Simulation summary

When a Zn atom (bonded to 4 O; 3.37 Å from the defect) at an O vacancy holding one H (charge +1; as H on metal; the missing O was bonded to 1 Ga and 2 Zn; nearest metals Zn at 1.9 Å, Zn at 2.1 Å, Ga at 2.1 Å, Zn at 2.8 Å and In at 3.3 Å) in amorphous InGaZnO4 is calculated with HSE06 on r²SCAN geometries (remark: such values missed their lab check; a learned potential made the glass; includes a lasting rearrangement of the glass; the sign means little, as η is near 1), the ⁶⁷Zn NQCC (C_Q) is -21.1 MHz.